{"compound": "4H-SiC", "space_group": "No. 186", "system": "Sb(C) defect, 4H polytype, hexagonal (h) C site, charge +1, no free-carrier scattering, 1e20 defects/cm³, averaged over directions", "method": "r²SCAN + T-matrix and Boltzmann transport", "remark": "this method missed its lab check on dopants that give free carriers; the defect's scattering is probably a little low", "kL (T = 300 K, boundary scattering length 20 nm) [W m-1 K-1]": 23.9, "kL (T = 300 K, boundary scattering length 100 nm) [W m-1 K-1]": 48.6, "kL (T = 300 K, boundary scattering length 1000 nm) [W m-1 K-1]": 76.9}
{"compound": "bixbyite In2O3", "system": "Ni(In) defect, S6-symmetric In site, charge +1, no free-carrier scattering", "method": "HSE06 (partly with r²SCAN force constants) + T-matrix and Boltzmann transport", "remark": "the same calculation in r2SCAN missed its lab check on dopants that give free carriers; the defect's scattering is probably a little low; the change in the bonds probably reaches beyond the atoms calculated", "lattice heat conductivity for 1 × 10¹⁷ defects per cubic centimetre at 300 K [W m-1 K-1]": 12.8, "phononic thermal conductivity at 300 K with 1 × 10¹⁸ defects per cubic centimeter [W m-1 K-1]": 12.7, "κL at 300 K with 1 × 10¹⁹ defects/cm³ [W m-1 K-1]": 12.7, "lattice thermal conductivity at 300 K for a defect concentration of 1 × 10²⁰ cm⁻³ [W m-1 K-1]": 11.9, "300 K lattice thermal conductivity at a defect density of 1E21 cm-3 [W m-1 K-1]": 8.76}